Calculated properties

Calculations on Mg3MoAs2S2 (P63/mmc) with HSE06 yield a calculated band-gap energy of 0.7 eV.

With HSE06, we obtain for BeAl2GeN4 (Pmn21) a calculated band-gap energy of 5.2 eV.

With r2SCAN+U, we obtain for Rh3FeO6 (R3) a calculated band-gap energy of 1.1 eV.

With r2SCAN, we obtain for Sn3Ge (I-42d) a calculated band-gap energy of 0.0 eV.

Calculations on Sn4O7 (P21/c) with r2SCAN yield a calculated band-gap energy of 1.1 eV.

Calculations on Mg2Ir3Sb (P-3m1) with r2SCAN yield a calculated band-gap energy of 0.0 eV.

With HSE06, we obtain for AlZnSbTe (Pmm2) a calculated band-gap energy of 1.3 eV.

With r2SCAN+rVV10, we obtain for Zr2HfSe6 (P-31m) a calculated band-gap energy of 0.7 eV.

With HSE06, we obtain for Nb3Bi2Te5 (I-43m) a calculated band-gap energy of 0.9 eV.

With HSE06, we obtain for NdKO2 (P63/mmc) (remark: 4f levels left out) a calculated band-gap energy of 5.3 eV.

With HSE06, we obtain for Te2Se (C2) a calculated band-gap energy of 0.9 eV.

Calculations on ScY3O6 (Ia-3) with DD-RSH-CAM with spin-orbit coupling yield a calculated band-gap energy of 6.7 eV.